Simulation summary

Calculations on β-Al1.5In0.5O3/β-Al1.5In0.25Ga0.25O3 on β-Al1.5In0.25Ga0.25O3(001) with a dielectric-dependent hybrid + spin-orbit coupling yield a conduction band discontinuity ΔEc (positive if higher in the second layer) of 0.100 eV, a calculated Eg(first layer) of 6.145 eV and a calculated Eg(second layer) of 6.341 eV.
Calculations on cubic V3Sb (110)/tetragonal CuGaTe2 (110) with r2SCAN+rVV10 (remark: this method failed a lab check: work of separation) yield a work of separation W_sep of 3.22 J m-2.
With r2SCAN+rVV10, we obtain for cubic HoTe (100)/tetragonal Rb2CaH4 (001) (remark: this method failed a lab check: work of separation) a work of separation W_sep of 0.48 J m-2.
With r2SCAN+rVV10, we obtain for CoAl (110) on a corundum-structured Al2O3 (0001) substrate (remark: this method failed a lab check: a work of adhesion's change between two substrates) a work of separation W_sep of 1.46 J m-2, an interfacial work of adhesion (bounded above by 2γ of the metal) of 1.46 J m-2 and a wetting angle θ of 117 degrees.
Calculations on Pm-3m MgAu(110) on C2/c Y2GeO5(20-1) with r2SCAN+rVV10 (remark: this method failed a lab check: work of separation) yield a work of separation W_sep of 1.15 J m-2.
With r2SCAN+rVV10 with HSE06 band edges, we obtain for P6/mmm SrPd5(10-10) on R-3c Ga2O3(10-11) (remark: this method failed a lab check: a barrier's change between two metals on one substrate) a φBn of 0.90 eV and a φBp of 3.73 eV.
Calculations on amorphous Si0.6Sr0.4O0.97N0.42/4H-SiC with r2SCAN with hybrid band edges (remark: a learned potential made the glass; this method failed a lab check: barrier for electrons) yield a conduction band discontinuity ΔEc (positive if higher in the insulator) of 1.393 eV.
Calculations on the K0.5Ag0.5NbO3–AgNbO3 heterointerface, strained to SrTiO3 (001) with a dielectric-dependent hybrid + spin-orbit coupling yield a valence band discontinuity ΔEv (positive if higher in the first layer) of -0.394 eV, a calculated Eg(first layer) of 2.588 eV and a calculated Eg(second layer) of 2.178 eV.
Calculations on β-BaB2O4 (11-20)/cubic PbSe (111) with r2SCAN+rVV10 yield a work of separation W_sep of 0.79 J m-2, a shortest nearest-neighbor distance across the interface of 2.45 angstrom and an interfacial dipole energy of -0.88 eV.
Calculations on hexagonal MgB2 (10-11) on a cubic Si (110) substrate with r2SCAN+rVV10 with HSE06 band edges (remark: this method failed a lab check: a barrier's change between two metals on one substrate) yield a φBn of 0.43 eV and a φBp of 0.69 eV.
Calculations on largely disordered SrTl on amorphous HfO2 with r2SCAN with HSE06 band edges (remark: a learned potential made the glass; doubtful) yield a φBp of 4.576 eV.
With r2SCAN, we obtain for the Ti5Si3–Si (001) interface an interfacial energy γ of 1.03 J m-2.